DFT results

GGA-PBEsol run on face-centered cubic palladium finished: average DOS within approximately ±0.2 eV of the Fermi level = 2.123 states/eV per atom, ⟨vF⟩ = 2.967 10⁵ m/s
PET-OMAD-S (machine-learned potential) run on GaIn2PAs2 (P3m1) (remark: without LO-TO splitting) finished: highest phonon wavenumber at q = 0 (without LO–TO splitting) = 312 cm-1
WC run on Hf2Mg3O7 (Cmc2_1) finished: computed bandgap = 4.49 eV
MACE-MPA-0 (machine-learned potential) run on SnWS4 (Imma) finished: cell volume per atom = 22.2 Å³ per atom
r²SCAN run on cubic calcium difluoride, -1.5% uniaxial strain along [110] finished: strain energy = 1.174 meV atom⁻¹, uniaxial tensile stress (negative in compression) = -1.602 GPa
r2SCAN+rVV10 run on MoTaTe4, isolated sheet finished: workfunction = 5.11 eV
GGA-PBE run on GeSb2SeTe3, isolated sheet (remark: doubtful) finished: valence band maximum below the vacuum level = 5.79 eV
GGA-PBE run on Nb2CaBaO6 (P4/mmm) finished: frequency of the lowest Γ-point optical mode (negative values denote imaginary frequencies) = -88.79 cm-1
r2SCAN+SOC run on W3NbS8 (Cmcm) (remark: doubtful: it includes the strain energy of another functional's geometry) finished: configurational energy (Pmm2 ordering taken as zero) = -6.280 meV atom⁻¹
GGA-PBEsol run on FeSi-type ruthenium monosilicide finished: K0 = 231 GPa
DFT-LDA run on cesium strontium bromide (CsSrBr3) (Pnma) finished: computed bandgap = 4.44 eV
WC run on stannic sulfide (SnS2) (I-42d), -1.2% biaxial strain in the (001) plane finished: strain energy = 0.126 meV atom⁻¹, average of the two in-plane principal stresses (tension taken as positive) = -0.058 GPa
SCAN run on HfFe2PbO6 (P4/mmm), at 6 GPa (remark: doubtful) finished: net magnetic moment μ = 0.45 μB/atom
r²SCAN run on TlNaO (Pnma), at 8 GPa finished: crystal density = 8.790 g/cm³, mean nearest-neighbor separation = 2.349 Å, Tl-site bond length averaged over the 3 nearest neighbours = 2.441 Å
GGA-PBEsol run on Sc2GaN3 (P3m1) finished: enthalpy of formation = -1.34 eV atom⁻¹
GGA-PBE run on ZrHfAl4C5 (R3m) finished: enthalpy of formation = -0.45 eV atom⁻¹